First-principles data

vacancy-compensated Ga-doped Pca2₁ Hf₀.₅Zr₀.₅O₂, Ga on 6.25% of cation sites and vacancies on 1.56% of O sites, (001) film at +2% biaxial strain, one quasi-random Hf15Zr15Ga2O63 cell, uniform polarization reversal with oxygen crossing the cation planes, through Pbcm by r2SCAN+rVV10 → mean anion displacement relative to the cations 0.783 angstrom, effective charge per anion over the polarization reversal path -2.07 e
polar Pca2₁ orthorhombic ZrO₂, (111) film at +2% biaxial strain, uniform polarization reversal through the tetragonal structure by r2SCAN+rVV10 → mean anion displacement relative to the cations 0.527 angstrom, effective charge per anion over the polarization reversal path -1.96 e